In₂AgSn (space group No. 164) by SevenNet-0 (machine-learned potential) (remark: doubtful: it relaxed to a cell whose proportions differ from the given one's by over 8%) -> atomic volume 25 Å³/atom
MoSe₂ (molybdenum diselenide), free-standing 2D crystal, +1% in-plane biaxial strain by revPBE (remark: without LO-TO splitting) -> highest-frequency Γ mode without LO–TO splitting 329 cm^-1
NaPO₃ (sodium metaphosphate) (space group No. 167), +1.5% isotropic strain within the (0001) plane by r2SCAN -> calculated bandgap energy 4.2 eV
HfTiSe4 (space group P21/m) by r2SCAN -> first-shell ⟨d⟩ at the Se site 2.684 Å